DFT results

- InGaZnO4 (amorphous), In atom (bonded to 6 O; 2.72 Å from the defect) at an O vacancy holding one H (charge +1; as H on metal; the missing O was bonded to 3 In and 1 Ga; nearest metals In at 2.2 Å, Ga at 2.3 Å, In at 2.3 Å, In at 2.7 Å and Ga at 3.6 Å): r2SCAN (remark: such values missed their lab check, which had only other elements; a learned potential made the glass) quadrupole coupling C_Q of ¹¹⁵In 224 MHz, field-gradient asymmetry η 0.85
- a-InGaZnO (In:Ga:Zn = 2:1:1), In atom (bonded to 6 O; 2.63 Å from the defect) at interstitial H (charge -1; as H on metal; nearest metals In at 1.8 Å, Ga at 2.4 Å, In at 2.6 Å, In at 3.2 Å and Zn at 3.4 Å): HSE06 on r2SCAN geometries (remark: such values missed their lab check, which had only other elements; a learned potential made the glass; usually not the lowest form at this charge; includes a lasting rearrangement of the glass; the sign means little, as η is near 1) quadrupole coupling C_Q of ¹¹⁵In 239 MHz
- In2O3 (amorphous), In atom (bonded to 4 O; 3.83 Å from the defect) at interstitial H (charge -1; as H on metal; nearest metals In at 1.8 Å, In at 2.0 Å, In at 2.5 Å, In at 3.3 Å and In at 3.7 Å): LAK on r2SCAN geometries (remark: such values missed their lab check, which had only other elements; a learned potential made the glass; usually not the lowest form at this charge) quadrupole coupling C_Q of ¹¹⁵In -272 MHz
- a-InGaZnO (In:Ga:Zn = 4:2:3), In atom (bonded to 6 O at 2.11 to 2.42 Å), defect-free quenched configuration #4: r2SCAN (remark: such values missed their lab check, which had only other elements; a learned potential made the glass) quadrupole coupling C_Q of ¹¹⁵In 265 MHz, field-gradient asymmetry η 0.24
- a-InGaZnO (In:Ga:Zn = 2:2:1), In atom (with a share of the trapped electrons; neighbours O at 2.30, 2.31, 2.53 and 2.61 Å; nearest metal In at 2.99 Å; 3.05 Å from the defect) at interstitial H (charge -1; as a hydroxyl; nearest metals Ga at 2.4 Å, In at 2.4 Å, Zn at 2.5 Å, Zn at 2.7 Å and In at 3.1 Å): r2SCAN (remark: such values missed their lab check, which had only other elements; a learned potential made the glass; metals trap two of the electrons, and in HSE06 such forms are almost never as stable as charge +1; includes a lasting rearrangement of the glass) quadrupole coupling C_Q of ¹¹⁵In 172 MHz, field-gradient asymmetry η 0.55
- indium gallium oxide (amorphous, 3 In per 1 Ga), In atom (bonded to 6 O at 2.12 to 2.34 Å), defect-free quenched configuration #4: LAK on r2SCAN geometries (remark: such values missed their lab check, which had only other elements; a learned potential made the glass) quadrupole coupling C_Q of ¹¹⁵In 175 MHz
- a-InGaZnO (In:Ga:Zn = 10:1:1), In atom (bonded to 6 O; 2.65 Å from the defect) at interstitial H (charge -1; as a hydroxyl; nearest metals In at 2.4 Å, In at 2.5 Å, In at 2.6 Å, In at 2.9 Å and In at 3.1 Å): HSE06 on r2SCAN geometries (remark: such values missed their lab check, which had only other elements; a learned potential made the glass; it may ionize in a larger cell; metals trap two of the electrons, and in HSE06 such forms are almost never as stable as charge +1) quadrupole coupling C_Q of ¹¹⁵In 185 MHz
- a-InGaZnO (In:Ga:Zn = 5:1:6), In atom (bonded to 6 O; 3.51 Å from the defect) at an O vacancy holding two H (charge 0; as two H on metals; the missing O was bonded to 1 In, 1 Ga and 1 Zn; nearest metals Zn at 1.9 Å, Ga at 1.9 Å, In at 2.3 Å, Zn at 3.4 Å and Zn at 3.5 Å): r2SCAN (remark: such values missed their lab check, which had only other elements; a learned potential made the glass) quadrupole coupling C_Q of ¹¹⁵In 234 MHz, field-gradient asymmetry η 0.44